DFT results

MoSn4S8Se2 (P3m1) was studied in HSE06 (remark: doubtful: it includes the strain energy of another functional's geometry), where its heat of formation equals -0.36 eV/atom.
monoclinic Mg₂CrN₃ (C2/c, No. 15) was studied in HSE06, where its heat of formation equals -0.58 eV/atom.
alpha-PbO2-type SnO2 (Pbcn) was studied in r2SCAN, where its heat of formation equals -1.89 eV/atom. Experiment gives SnO2 (P42/mnm) a formation enthalpy of -577.6 kJ/mol, or -1.995 eV/atom (298 K).
Within LDA, tetragonal KNi₂Se₂ (I4/mmm, No. 139) is found to have a heat of formation of -0.52 eV/atom.
monoclinic ordered CdS₀.₇₅Te₀.₂₅ (C2/c, No. 15) was studied in vdW-DF-cx (remark: doubtful: it includes the strain energy of another functional's geometry), where its heat of formation equals -0.57 eV/atom.
Within PET-MAD-S 1.6 (machine-learned potential), trigonal In₆N₃PAs₂ (P3m1, No. 156) (P3m1 ordered phase, 17% dissimilar pairs) is found to have a heat of formation of -0.04 eV/atom.
tetragonal V₅CoGe₂ (P4̄m2, No. 115) was studied in PBEsol, where its heat of formation equals -0.39 eV/atom.
Within rSCAN, HfTi3Sn2 (P-3m1) (P-3m1 order with 43% unlike pairs) (remark: doubtful: it includes the strain energy of another functional's geometry) is found to have a heat of formation of -0.31 eV/atom.